Simulation summary

r²SCAN shifted to the HSE06 gap with spin–orbit coupling run on Tl2Pb3Br8 (C2/m) finished: onset of direct absorption at 1 per μm = 3.01 eV, calculated onset above band gap = 0.05 eV, onset of direct absorption at 10 per μm = 3.51 eV, direct absorption at 589 nm = 0.00 per μm, efficiency of an ideal solar cell 0.5 μm thick by direct absorption = 4.4 %
r²SCAN shifted to the HSE06 gap run on Gd2ZnO4 (C2/m) finished: onset of direct absorption at 1 per μm = 4.77 eV, calculated onset above band gap = 0.19 eV, onset of direct absorption at 10 per μm = 6.01 eV, direct absorption at 589 nm = 0.00 per μm, efficiency of an ideal solar cell 0.5 μm thick by direct absorption = 0.0 %
r²SCAN+rVV10 shifted to the HSE06 gap run on (H5O2)2(SeO4) (P-42_1c) finished: onset of direct absorption at 1 per μm = 7.41 eV, calculated onset above band gap = 0.91 eV, onset of direct absorption at 10 per μm = 7.66 eV, direct absorption at 589 nm = 0.00 per μm, efficiency of an ideal solar cell 0.5 μm thick by direct absorption = 0.0 %
r²SCAN+U+rVV10 shifted to the HSE06 gap run on MnAl2I8 (C2/m) finished: onset of direct absorption at 1 per μm = 3.86 eV, calculated onset above band gap = 0.24 eV, onset of direct absorption at 10 per μm = 4.45 eV, direct absorption at 589 nm = 0.00 per μm, efficiency of an ideal solar cell 0.5 μm thick by direct absorption = 0.2 %